Formula & Space group & System & Theory & Remark & Base-10 logarithm of the number of vacancies per host atom needed to bind half of the hydrogen atoms at 100 °C & Base-10 logarithm of the number of vacancies per host atom needed to bind half of the hydrogen atoms at 400 °C & Base-10 logarithm of the number of vacancies per host atom needed to bind half of the hydrogen atoms at 800 °C \\
\hline
hexagonal tantalum nitride & P$\bar{6}$2m, No. 189 & H bound to the Ta vacancy, energetically preferred site on the Ta sublattice & r²SCAN+rVV10 on rescaled r²SCAN geometries & not checked against measurements & -18.5 & -10.6 & -6.9 \\